Simulation summary

When polar orthorhombic (Pca21) Hf0.5Zr0.5O2 with Al on 3.12% of the cation sites, Gd on 3.12% of the cation sites and compensating vacancies on 1.56% of the O sites (stress-free, one quasi-random Hf15Zr15AlGdO63 cell) is calculated with HSE (remark: not checked against measurements), the a is 5.269 Å, the b is 5.057 Å and the lattice parameter c is 5.091 Å.
When calcium and tin co-doped AlN, hexagonal BN-like polymorph with planarity enforced, 12.5% and 12.5% of cation sites respectively (relaxed lattice parameters and positions (zero stress), one Al₃₆Ca₆Sn₆N₄₈ SQS, no configurational averaging) is calculated with GGA-PBEsol (remark: not checked against measurements), the a is 3.429 Å and the lattice parameter c is 4.366 Å.
When lithium and silicon co-doped AlN, hexagonal BN-like polymorph with planarity enforced, 4.17% and 8.33% of cation sites respectively (relaxed lattice parameters and positions (zero stress), one Al₄₂Si₄Li₂N₄₈ SQS, no configurational averaging) is calculated with DFT-LDA (remark: not checked against measurements), the a is 3.269 Å and the lattice parameter c is 4.087 Å.
We ran r²SCAN on rocksalt-structured AlN with substitutional Sb at a cation fraction of 8.33% (relaxed lattice parameters and positions (zero stress), one Al₄₄Sb₄N₄₈ SQS, no configurational averaging) (remark: not checked against measurements) and found that its a is 4.158 Å.
We ran r2SCAN+rVV10 on Y/V co-substituted Pca2₁ ZrO₂ (Y on 6.25% of cation sites, V on 6.25% of cation sites) (relaxed lattice parameters and positions (zero stress), one Zr₂₈Y₂V₂O₆₄ SQS, no configurational averaging) (remark: not checked against measurements) and found that its a is 5.311 Å, its b is 5.065 Å and its lattice parameter c is 5.095 Å.
We ran DFT-LDA on a (111)-stacked superlattice of MgO and ZnO, both in the sodium chloride structure (stress-free R3̄m phase, 2/2 cation-plane repeat, referred to the pseudocubic cell with a ≤ b ≤ c) (remark: not checked against measurements) and found that its lattice constant a is 4.190 Å, its lattice constant b is 4.190 Å, its c is 4.190 Å, its unit-cell volume per formula unit (V/Z) is 18.39 Å^3 and its largest departure of a unit-cell angle from 90° is 0.1 deg.
We ran DFT-LDA on magnesium and titanium co-doped GaN, hexagonal BN-like polymorph with planarity enforced, 16.7% and 16.7% of cation sites respectively (εxx = εyy = -2% referred to the wurtzite phase's (0001) plane, one SQS realization, Ga₃₂Mg₈Ti₈N₄₈) (remark: not checked against measurements) and found that its a is 3.139 Å and its lattice parameter c is 5.002 Å.
When rock salt Al0.75Sc0.25N with Zn on 8.33% of the cation sites and Hf on 8.33% of the cation sites (stress-free, one quasi-random Al28Sc12Hf4Zn4N48 cell) is calculated with DFT-LDA (remark: not checked against measurements), the a is 4.207 Å.
We ran GGA-PBEsol on Sc,Cl-codoped polar orthorhombic ZrO₂ (Pca2₁) with Sc on 6.25% of cation sites and Cl on 3.12% of anion sites (relaxed lattice parameters and positions (zero stress), one Zr₃₀Sc₂O₆₂Cl₂ SQS, no configurational averaging) (remark: not checked against measurements) and found that its a is 5.281 Å, its b is 5.075 Å and its lattice parameter c is 5.093 Å.
When (Zn, Ge)-codoped GaN in the rocksalt structure (4.17% and 4.17% of cation sites, respectively) (relaxed lattice parameters and positions (zero stress), one Ga₄₄Zn₂Ge₂N₄₈ SQS, no configurational averaging) is calculated with GGA-PBEsol (remark: not checked against measurements), the a is 4.223 Å.
We ran r2SCAN+rVV10 on layered hexagonal (held flat) ZnO with La on 8.33% of the cation sites and compensating vacancies on 4.17% of the cation sites (stress-free, one quasi-random Zn42La4O48 cell) (remark: not checked against measurements) and found that its a is 3.442 Å and its lattice parameter c is 4.579 Å.
We ran r2SCAN+rVV10 on zinc and silicon co-doped AlN, hexagonal BN-like polymorph with planarity enforced, 16.7% and 16.7% of cation sites respectively (εxx = εyy = +2% referred to the wurtzite phase's (0001) plane, one SQS realization, Al₃₂Zn₈Si₈N₄₈) (remark: not checked against measurements) and found that its a is 3.160 Å and its lattice parameter c is 4.417 Å.